Calculated properties

compound & space group & system & theory & remark & result \\
\hline
gas-phase reaction Nb(NMe2)5 + NH3 → Nb(NH2)(NMe2)4 + HNMe2 & - & - & PBE0-D3(BJ) & not checked against measurements & reaction enthalpy at 298 K -1.7 kJ/mol; reaction entropy at 298 K and 1 bar 42 J/(mol K) \\
diamond cubic Si & Fd-3m, #227 & C_{Si}-Sb_{Si}, charge 0, spin 1/2, about C3v symmetry, nucleus: Si with 3 Si at 2.34 Å and 1 Sb at 2.57 Å, 4.32 Å from the atom with the most spin, mean of 3 alike & PBEsol on HSE06 geometries & the isotropic part lacks core polarization & isotropic ²⁹Si hyperfine coupling a -5.71 MHz; axial ²⁹Si hyperfine coupling b (A∥ = a + 2b) -3.67 MHz \\